First-principles data

trigonal Se / LAK (remark: doubtful: it includes the strain energy of another functional's geometry) / total-energy difference E − E_P3121: -0.16 meV atom⁻¹